Computed values

At the DFT-PBEsol level, BiAs₃Se₆ (space group P2₁/m) (+1.5% biaxial strain in the (001) plane) shows an electron effective mass of 0.15 electron masses.